Simulation summary

When zinc-blende MgSe (F-43m) is calculated with DFT (r2SCAN), the longitudinal sound velocity v_l (polycrystalline) is 4.765 km/s, the transverse wave speed c_T in a polycrystalline solid is 2.341 km/s and the Debye temperature from elastic wave velocities is 263.6 K.

We ran PET-MAD-S 1.6 (machine-learned potential) on Ba3NF3 (Pm-3m) and found that its longitudinal sound velocity v_l (polycrystalline) is 4.317 km/s, its transverse wave speed c_T in a polycrystalline solid is 2.401 km/s and its Debye temperature from elastic wave velocities is 276.0 K.

We ran DFT (PBEsol) on Ba2MgInAl6 (C222) and found that its longitudinal sound velocity v_l (polycrystalline) is 4.955 km/s, its transverse wave speed c_T in a polycrystalline solid is 2.977 km/s and its Debye temperature from elastic wave velocities is 338.7 K.

We ran MACE-MPA-0 (machine-learned potential) on TaNb6Pd (Pm-3) and found that its longitudinal sound velocity v_l (polycrystalline) is 5.001 km/s, its transverse wave speed c_T in a polycrystalline solid is 2.317 km/s and its Debye temperature from elastic wave velocities is 296.0 K.

When GaZnTi6 (Pm-3) is calculated with PET-OMAD-S (machine-learned potential), the longitudinal sound velocity v_l (polycrystalline) is 5.802 km/s, the transverse wave speed c_T in a polycrystalline solid is 3.193 km/s and the Debye temperature from elastic wave velocities is 425.1 K.

We ran DFT (PBEsol) on In2TlMo3Hf6 (Cmmm) and found that its longitudinal sound velocity v_l (polycrystalline) is 4.055 km/s, its transverse wave speed c_T in a polycrystalline solid is 2.103 km/s and its Debye temperature from elastic wave velocities is 260.2 K.

We ran DFT (PBEsol) on Sr2NF (Fd-3m) and found that its longitudinal sound velocity v_l (polycrystalline) is 4.897 km/s, its transverse wave speed c_T in a polycrystalline solid is 2.846 km/s and its Debye temperature from elastic wave velocities is 355.9 K.

We ran DFT (PBEsol) on Ni2CuSr2 (Immm) and found that its longitudinal sound velocity v_l (polycrystalline) is 3.907 km/s, its transverse wave speed c_T in a polycrystalline solid is 2.125 km/s and its Debye temperature from elastic wave velocities is 259.6 K.

When Pt2MoW (I4/mmm) is calculated with DFT (PBEsol), the longitudinal sound velocity v_l (polycrystalline) is 5.341 km/s, the transverse wave speed c_T in a polycrystalline solid is 2.951 km/s and the Debye temperature from elastic wave velocities is 397.1 K.

When Sr3NF3 (Pm-3m) is calculated with PET-OMAD-S (machine-learned potential), the longitudinal sound velocity v_l (polycrystalline) is 5.597 km/s, the transverse wave speed c_T in a polycrystalline solid is 3.404 km/s and the Debye temperature from elastic wave velocities is 419.6 K.

We ran DFT (PBEsol) on Ni4Pt4Sr3Ba (Pmm2) and found that its longitudinal sound velocity v_l (polycrystalline) is 3.943 km/s, its transverse wave speed c_T in a polycrystalline solid is 2.017 km/s and its Debye temperature from elastic wave velocities is 256.5 K.

When HfFeIrAl (F-43m) is calculated with MACE-MPA-0 (machine-learned potential), the longitudinal sound velocity v_l (polycrystalline) is 4.937 km/s, the transverse wave speed c_T in a polycrystalline solid is 2.757 km/s and the Debye temperature from elastic wave velocities is 372.4 K.

When InAu4La (F-43m) is calculated with hybrid DFT (HSE06), the longitudinal sound velocity v_l (polycrystalline) is 3.258 km/s, the transverse wave speed c_T in a polycrystalline solid is 1.466 km/s and the Debye temperature from elastic wave velocities is 177.8 K.

When SnZn2Hf2 (Cmmm) is calculated with DFT (PBEsol), the longitudinal sound velocity v_l (polycrystalline) is 4.326 km/s, the transverse wave speed c_T in a polycrystalline solid is 2.439 km/s and the Debye temperature from elastic wave velocities is 308.3 K.

When Al3Ca4LiN6 (Im-3m) is calculated with SevenNet-0 (machine-learned potential), the longitudinal sound velocity v_l (polycrystalline) is 4.990 km/s, the transverse wave speed c_T in a polycrystalline solid is 2.525 km/s and the Debye temperature from elastic wave velocities is 333.9 K.

We ran DFT (PBEsol) on HgCa3F8 (Pm-3m) and found that its longitudinal sound velocity v_l (polycrystalline) is 5.335 km/s, its transverse wave speed c_T in a polycrystalline solid is 2.680 km/s and its Debye temperature from elastic wave velocities is 375.0 K.

We ran DFT (PBEsol) on SrMg4AsP7 (P1) and found that its longitudinal sound velocity v_l (polycrystalline) is 5.964 km/s, its transverse wave speed c_T in a polycrystalline solid is 3.495 km/s and its Debye temperature from elastic wave velocities is 427.2 K.

When NbAgCu4 (F-43m) is calculated with PET-OMAD-S (machine-learned potential), the longitudinal sound velocity v_l (polycrystalline) is 5.059 km/s, the transverse wave speed c_T in a polycrystalline solid is 2.632 km/s and the Debye temperature from elastic wave velocities is 372.1 K.

We ran DFT (PBEsol) on Sc6Se3Te2O (C2/m) and found that its longitudinal sound velocity v_l (polycrystalline) is 4.935 km/s, its transverse wave speed c_T in a polycrystalline solid is 2.707 km/s and its Debye temperature from elastic wave velocities is 332.0 K.

When Sn4GeSi3 (Cm) is calculated with DFT (PBEsol), the longitudinal sound velocity v_l (polycrystalline) is 4.763 km/s, the transverse wave speed c_T in a polycrystalline solid is 2.776 km/s and the Debye temperature from elastic wave velocities is 304.4 K.

We ran PET-OMAD-S (machine-learned potential) on YLaIn4 (F-43m) and found that its longitudinal sound velocity v_l (polycrystalline) is 3.691 km/s, its transverse wave speed c_T in a polycrystalline solid is 2.044 km/s and its Debye temperature from elastic wave velocities is 230.9 K.

When Au5Y (F-43m) is calculated with MACE-MPA-0 (machine-learned potential), the longitudinal sound velocity v_l (polycrystalline) is 3.118 km/s, the transverse wave speed c_T in a polycrystalline solid is 1.330 km/s and the Debye temperature from elastic wave velocities is 165.2 K.

When Cu3Li (Pmm2) is calculated with DFT (PBEsol), the longitudinal sound velocity v_l (polycrystalline) is 4.822 km/s, the transverse wave speed c_T in a polycrystalline solid is 2.409 km/s and the Debye temperature from elastic wave velocities is 356.5 K.

We ran DFT (r2SCAN) on Ga4P3N (Cm) and found that its longitudinal sound velocity v_l (polycrystalline) is 6.328 km/s, its transverse wave speed c_T in a polycrystalline solid is 3.678 km/s and its Debye temperature from elastic wave velocities is 464.9 K.